Computed values

crystal  space group  case  method  remark  volume [Å³ per atom]
MoCrN$_{2}$  P$\bar{3}$m1  25% unlike-species pairs, P$\bar{3}$m1 ordering  DFT-LDA  doubtful: the cells may differ in a second way, such as a distortion that only some of them made, so their differences needn't come from the stated change  8.7